PBE0-D3(BJ)/SMD//B3LYP-D4 run on aqueous cleavage of the Si-O bond of SiF-O at a corner of the cube Si8O12, whose other corners bear H (a cluster model of SiO2) by water, 3 further explicit waters, in pure water, associative path (remark: this method missed its lab check; in ωB97M-V/SMD it lies below a neighboring minimum, so is no barrier from that side) finished: G_rel of the 2nd TS (H transfer, 25 °C, reference: reactants at infinite separation) = 32.8 kJ mol⁻¹
r2SCAN-D4/SMD//B3LYP-D4 run on aqueous cleavage of the Si-O bond of Si(OSi(OH)3)(OH)2-OSi(OH)3 (a cluster model of SiO2) by HF2⁻, 3 further explicit waters, etchant at 1 mol/L, associative path (remark: this method missed its lab check; in ωB97M-V/SMD it lies below a neighboring minimum, so is no barrier from that side) finished: G_rel of the 2nd TS (H transfer, 25 °C, reference: reactants at infinite separation) = 7.5 kJ mol⁻¹
ωB97M-V/C-PCM//B3LYP-D4 run on the aqueous cleavage of the Si-N bond of Si(NH2)3-NHSiH3 (a cluster model of silicon nitride) by water (helped by H2SO4), 3 further explicit waters, etchant at 1 mol/L, its parts already together, associative path (remark: this method missed its lab check; in ωB97M-V/SMD it lies below a neighboring minimum, so is no barrier from that side) finished: G_rel of the 2nd TS (H transfer, 25 °C, reference: reactants at infinite separation) = -70.2 kJ mol⁻¹, ΔG‡ of TS5 measured from the separated reactants (H-transfer step, 25 °C) = -107.0 kJ mol⁻¹
r2SCAN-D4/SMD//B3LYP-D4 run on Si–O bond scission in aqueous Si(OSiH3)2F-OSiH3, a molecular model of SiO2, by H2O with the aid of H3PO4, 3 further explicit waters, etchant at 1 mol/L, associative path (remark: this method missed its lab check; in ωB97M-V/SMD it lies below a neighboring minimum, so is no barrier from that side) finished: G_rel of the 2nd TS (H transfer, 25 °C, reference: reactants at infinite separation) = 44.6 kJ mol⁻¹, G(TS3, H transfer) − G(isolated reactants) at 25 °C = 47.6 kJ mol⁻¹, ΔG(isolated reactants → Si–O cleavage TS4) at 25 °C = 56.2 kJ mol⁻¹
LC-ωPBE-D3(BJ)/SMD//B3LYP-D4 run on hydrolytic cleavage of the silicon–oxygen bond of the SiO2 model compound Si(OSiH3)F2-OSiH3 by H2O in an aqueous medium, 3 further explicit waters, in pure water, associative path (remark: this method missed its lab check; in ωB97M-V/SMD it lies below a neighboring minimum, so is no barrier from that side) finished: G_rel of the 2nd TS (H transfer, 25 °C, reference: reactants at infinite separation) = 27.5 kJ mol⁻¹
r2SCAN-D4/SMD//B3LYP-D4 run on aqueous-phase Si–O bond scission in the SiO2 cluster model Si(OH)3-OSi(OH)3 by HF in the presence of H3PO4, 3 further explicit waters, etchant at 1 mol/L, its parts already together, associative path (remark: this method missed its lab check; in ωB97M-V/SMD it lies below a neighboring minimum, so is no barrier from that side) finished: G_rel of the 2nd TS (H transfer, 25 °C, reference: reactants at infinite separation) = 20.8 kJ mol⁻¹
LC-ωPBE-D3(BJ)/SMD//B3LYP-D4 run on H3PO4-aided Si-N hydrolysis step in aqueous etching of hydrogen-rich nitride or polysilazane (cluster model SiH3-NHSiH3), 3 further explicit waters, etchant at 1 mol/L, associative path (remark: this method missed its lab check; in ωB97M-V/SMD it lies below a neighboring minimum, so is no barrier from that side) finished: relative Gibbs energy of TS2 (Si-N cleavage and H transfer, 25 °C, separated reactants = 0) = 16.0 kJ mol⁻¹
PBE0-D3(BJ)/SMD//B3LYP-D4 run on breaking of the Ge-O bond in a cluster model of GeO2, Ge(OH)3-OGe(OH)3, on reaction with H2SO4 in the aqueous phase, 3 further explicit waters, etchant at 1 mol/L, its parts already together, associative path (remark: this method missed its lab check; in ωB97M-V/SMD it lies below a neighboring minimum, so is no barrier from that side) finished: G_rel of the 2nd TS (H transfer, 25 °C, reference: reactants at infinite separation) = 32.6 kJ mol⁻¹, G(TS3, H transfer) − G(isolated reactants) at 25 °C = 31.3 kJ mol⁻¹, ΔG(isolated reactants → Ge–O cleavage TS4) at 25 °C = 32.8 kJ mol⁻¹
PBE0-D3(BJ)/SMD//B3LYP-D4 run on aqueous SiF3-OB(OH)2 + H2O reaction (Si-O cleavage, borosilicate glass cluster model), 3 further explicit waters, in pure water, associative path (remark: this method missed its lab check; in ωB97M-V/SMD it lies below a neighboring minimum, so is no barrier from that side) finished: G_rel of the 2nd TS (H transfer, 25 °C, reference: reactants at infinite separation) = 2.4 kJ mol⁻¹, ΔG(isolated reactants → Si–O cleavage TS4) at 25 °C = 19.1 kJ mol⁻¹
ωB97M-V/C-PCM//B3LYP-D4 run on aqueous oxidation of the Si-C bond of Si(OH)3-CH2SiH3 (a cluster model of SiC or SiCO) by peracetic acid, 3 further explicit waters, etchant at 1 mol/L, multistep oxidation (remark: this method missed its lab check; probably too high, as this functional overestimates saddles with a long O-O bond) finished: Gibbs energy of the second transition state relative to the separated reactants (C-O forms, Si-C breaks, O-O breaks and 3 H transfers, 25 °C) = 165.5 kJ/mol
ωB97M-V/C-PCM//B3LYP-D4 run on combined attack of HF and H3O⁺ on B(OH)2–OSi(OH)3 with B–O bond rupture in water (molecular model of borosilicate glass), 3 further explicit waters, etchant at 1 mol/L, its parts already together, associative path (remark: this method missed its lab check; in ωB97M-V/SMD it lies below a neighboring minimum, so is no barrier from that side) finished: G_rel of the 2nd TS (H transfer, 25 °C, reference: reactants at infinite separation) = 9.2 kJ mol⁻¹
r2SCAN-D4/SMD//B3LYP-D4 run on aqueous cleavage of the Si-N bond of Si(NH2)3-NH2 (a cluster model of silicon nitride) by HO2⁻ (keeping its O-O bond), 3 further explicit waters, etchant at 1 mol/L, associative path (remark: this method missed its lab check; in ωB97M-V/SMD it lies below a neighboring minimum, so is no barrier from that side) finished: G_rel of the 2nd TS (H transfer, 25 °C, reference: reactants at infinite separation) = 22.8 kJ mol⁻¹
ωB97M-V/SMD//B3LYP-D4 run on the aqueous cleavage of the Y-O bond of YCl2(H2O)-OY(OH)2(H2O) (a cluster model of Y2O3) by H2O2 (keeping its O-O bond), 3 further explicit waters, etchant at 1 mol/L, a path on which the metal first binds the new group (remark: this method missed its lab check; in ωB97M-V/SMD it lies below a neighboring minimum, so is no barrier from that side; includes the metal's uptake of water; the metal may hold too few waters; forms with a further bridge, which can be much lower, were left out) finished: G_rel of the 2nd TS (H transfer, 25 °C, reference: reactants at infinite separation) = -84.6 kJ mol⁻¹
LC-ωPBE-D3(BJ)/SMD//B3LYP-D4 run on aqueous cleavage of the Si-O bond of Si(OSi(OH)3)2F-OSi(OH)3 (a cluster model of SiO2) by HF with H3O⁺, 3 further explicit waters, etchant at 1 mol/L, its parts already together, associative path (remark: this method missed its lab check; in ωB97M-V/SMD it lies below a neighboring minimum, so is no barrier from that side) finished: relative Gibbs energy of TS2 (Si-O cleavage and H transfer, 25 °C, separated reactants = 0) = 53.9 kJ mol⁻¹
DLPNO-CCSD(T)/CBS//B3LYP-D4 plus ωB97M-V/SMD solvation run on the aqueous cleavage of the Ge-Si bond of GeH2(OH)-SiH3 (a cluster model of SiGe) by water, 3 further explicit waters, in pure water, direct path with no adduct (remark: this method missed its lab check; in ωB97M-V/SMD it lies below a neighboring minimum, so is no barrier from that side) finished: ΔG(TS2, 2 H transfers) vs. separated reactants at 25 °C = 161.6 kJ mol⁻¹
PBE0-D3(BJ)/SMD//B3LYP-D4 run on aqueous-phase Si–N bond cleavage by H2O in the silicon nitride model cluster Si(NH2)2F-NHSiH3, 1 further explicit water, in pure water, associative path (remark: this method missed its lab check; in ωB97M-V/SMD it lies below a neighboring minimum, so is no barrier from that side) finished: G_rel of the 2nd TS (H transfer, 25 °C, reference: reactants at infinite separation) = 32.6 kJ mol⁻¹, G(TS3, H transfer) − G(isolated reactants) at 25 °C = 34.8 kJ mol⁻¹